First-principles data

monoclinic K2Rh2Se3S (Cm) by GGA-PBEsol => directional harmonic mean hole mass ⟨1/mh*⟩⁻¹ 1.289 mₑ, Voigt–Reuss–Hill shear modulus 31.98 GPa, Hill-averaged Young's modulus 81.69 GPa, frequency of the highest optical mode at Γ in the computed cell 297.1 cm⁻¹, mixing enthalpy with respect to P-3m1 KRhSe2 and P-3m1 KRhS2 7.878 meV atom⁻¹, Poisson's ratio νH in the Hill approximation 0.277
monoclinic Ag2Cr2SnS6 (C2/m) by GGA-PBEsol => lowest ω_opt(Γ) (< 0 if imaginary) 14.81 cm⁻¹
tetragonal BaPtIn5 (P4/mmm), Vac_In× center (3-fold site), 28-atom cell, from the pure elements by LDA (remark: doubtful: it includes the strain energy of another functional's geometry) => defect formation energy 1.22 eV
monoclinic Sn2SiSe4 (Cm) by PET-OMAD-S (machine-learned potential) => volume per atom 28.3 Å³ per atom
tetragonal ordered MgS0.5Se0.5(110) surface (I-42d), 10.2 Å film by PBEsol+D3(BJ) => EA 3.30 eV
hexagonal SnZnSe2 (P63mc), nanosheet, 2 layers by HISS => calculated Eg 1.11 eV
monoclinic KPO2H2 (C2/c), Vac_H× center, 24-atom cell by GGA-PBEsol (remark: doubtful: the result may have an error that comes from the set-up or the analysis) => maximum site-projected spin moment 0.128 μ_B
rhombohedral Ta3Ti2C5 (R-3m), Vac_C× center (next to 3 Ta and 3 Ti), 40-atom cell by r²SCAN => density of states within about 0.4 eV of the Fermi energy 0.277 states/eV per atom
tetragonal Mg5PdIn2 (I4/mmm) by HSE12s => calculated Eg 0.00 eV
trigonal Ti2TaMo3 (P3m1) by r2SCAN+SOC => density of states within about 0.2 eV of the Fermi energy 0.920 states/eV per atom
monoclinic Sc2GaAl5N8 (Cm), Vac_N× center (next to 3 Al and 1 Sc), 32-atom cell by revPBE0 (remark: doubtful) => total spin moment ms of the cell 0.500 μ_B, maximum site-projected spin moment 0.083 μ_B
rhombohedral FeCo3(11-20) surface (R-3m), 6.2 Å film by GGA-PBEsol => work function Φ 4.45 eV
orthorhombic La2Pt5Zn5 (Pmmm), Fe_Pt center (next to 6 Zn), 1 in 10 by GGA-PBEsol => substitution energy 2.03 eV
tetragonal YBiO2I2 (P4mm), nanosheet, 2 layers by r2SCAN+D3(BJ) => calculated Eg 1.93 eV
monoclinic Zr2TiC2(010) surface (C2/m), 4.7 Å film by GGA-PBEsol => density of states within about 0.2 eV of the Fermi energy 0.721 states/eV per atom
cubic ordered AlAs0.75P0.25 (Pm-3m) by r²SCAN => mixing enthalpy with respect to Fm-3m AlAs and Fm-3m AlP 13.27 meV atom⁻¹
orthorhombic TaNb2WSe8 (Pmm2) by r2SCAN+SOC => density of states within about 0.4 eV of the Fermi energy 0.522 states/eV per atom
H2MnOCl2 (Pnma), (100) surface, 13.3 Å film by HSE12 => magnetic moment 0.83 μB per atom
hexagonal Y3PtAl3Ge2 (P-62m), Ge_Al× center, 27-atom cell by GGA-PBEsol => density of states within about 0.4 eV of the Fermi energy 0.406 states/eV per atom
hexagonal ZrAgAl (P-62m) by GGA-PBEsol => single-crystal elastic constant C33 172.6 GPa, single-crystal elastic constant C44 76.78 GPa, Poisson's ratio νH in the Hill approximation 0.303, polycrystalline longitudinal sound velocity 5.393 km/s, polycrystalline shear wave velocity 2.866 km/s, Debye temperature from elastic constants 361.7 K
tetragonal Ca2RhN2(001) surface (I4/mmm), 18.4 Å film by GGA-PBEsol => surface energy σ 0.87 J m-2
orthorhombic Nb4W2SiGe3 (Amm2) by GGA-PBEsol => compression modulus 213 GPa
monoclinic La2PdIn2(001) surface (C2/m), 11.3 Å film by r²SCAN => density of states within about 0.2 eV of the Fermi energy 0.901 states/eV per atom
tetragonal ordered CdSe0.5Te0.5 (P4/nmm), Ga_Cd center (next to 1 Se and 5 Te), 12.5% Ga by LDA => density of states within about 0.4 eV of the Fermi energy 0.278 states/eV per atom